Simulation summary

Q: What does GGA-PBE give for ScCr₄As₂ (space group P4₂/mnm)?
A: The calculated Eg sampled on the k-grid (possibly larger than the full-zone gap, set to 0 when less than 0.1 eV) is 0.00 eV.

Task: estimate the PBE+U result for K₃CuMnO₄ (space group Cmcm).
Answer: calculated Eg sampled on the k-grid (possibly larger than the full-zone gap, set to 0 when less than 0.1 eV) 0.66 eV

Q: What does GGA-PBE give for Cr₂SiP₄ (space group Pnma)?
A: The calculated Eg sampled on the k-grid (possibly larger than the full-zone gap, set to 0 when less than 0.1 eV) is 0.00 eV.

Task: estimate the PBE+U result for Rb2K4Ni2O5 (space group P42/mnm).
Answer: calculated Eg sampled on the k-grid (possibly larger than the full-zone gap, set to 0 when less than 0.1 eV) 1.98 eV

Task: estimate the PBE+U result for Co3Sb4O6F6 (space group I-43m).
Answer: calculated Eg sampled on the k-grid (possibly larger than the full-zone gap, set to 0 when less than 0.1 eV) 2.35 eV

Q: What does PBE+U give for MnNi₂O₃ (space group Immm)?
A: The calculated Eg sampled on the k-grid (possibly larger than the full-zone gap, set to 0 when less than 0.1 eV) is 2.03 eV.

Task: estimate the PBE+U result for CsEuI₃ (space group P6₃/mmc).
Answer: calculated Eg sampled on the k-grid (possibly larger than the full-zone gap, set to 0 when less than 0.1 eV) 2.40 eV

Q: What does GGA-PBE give for Y₂Fe₁₇B₃ (space group R3̄m)?
A: The calculated Eg sampled on the k-grid (possibly larger than the full-zone gap, set to 0 when less than 0.1 eV) is 0.00 eV.

Q: What does r²SCAN give for Sr₃Ni₂Sn₄O₁₄ (space group C2)?
A: The calculated Eg sampled on the k-grid (possibly larger than the full-zone gap, set to 0 when less than 0.1 eV) is 0.61 eV.

Task: estimate the r²SCAN result for NdFe₃Co₄O₁₂ (space group P1) (remark: 4f levels left out).
Answer: calculated Eg sampled on the k-grid (possibly larger than the full-zone gap, set to 0 when less than 0.1 eV) 0.10 eV

Task: estimate the PBE+U result for TlMnHf₂F₁₁ (space group C2/m).
Answer: calculated Eg sampled on the k-grid (possibly larger than the full-zone gap, set to 0 when less than 0.1 eV) 4.57 eV

Task: estimate the PBE+U result for BaSmMn₄O₇ (space group P1) (remark: 4f levels left out).
Answer: calculated Eg sampled on the k-grid (possibly larger than the full-zone gap, set to 0 when less than 0.1 eV) 0.25 eV

Task: estimate the GGA-PBE result for MgV₆As₃P (space group P6̄m2).
Answer: calculated Eg sampled on the k-grid (possibly larger than the full-zone gap, set to 0 when less than 0.1 eV) 0.00 eV

Q: What does r²SCAN give for MnP₂O₇ (space group P2₁)?
A: The calculated Eg sampled on the k-grid (possibly larger than the full-zone gap, set to 0 when less than 0.1 eV) is 1.48 eV.

Q: What does GGA-PBE give for Pr₄CoGa₁₂ (space group Im3̄m) (remark: 4f levels left out)?
A: The calculated Eg sampled on the k-grid (possibly larger than the full-zone gap, set to 0 when less than 0.1 eV) is 0.00 eV.

Q: What does r²SCAN give for CuNi₂P₂O₈ (space group P2₁/c)?
A: The calculated Eg sampled on the k-grid (possibly larger than the full-zone gap, set to 0 when less than 0.1 eV) is 1.27 eV.